At the PBEsol level, the neutral copper interstitial in tin carbide (P6_3mc) (32-atom cell, C-rich) (remark: doubtful: it includes the strain energy of another functional's geometry) shows a formation energy E_f of 3.35 eV.
According to SevenNet-l3i5 (machine-learned potential), a neutral Ni-on-S antisite in millerite (NiS) (R3m) (30-atom cell, Ni-rich) has a formation energy E_f of 0.67 eV.
At the LDA level, a neutral H interstitial in NbCrN (P4/nmm) (24-atom cell, from the pure elements) (remark: doubtful: it includes the strain energy of another functional's geometry) shows a formation energy E_f of -0.19 eV.
At the PET-OMat-S (machine-learned potential) level, a neutral tungsten monovacancy in WMoSi4 (C2/m) (36-atom cell, from the pure elements) shows a formation energy E_f of 3.45 eV.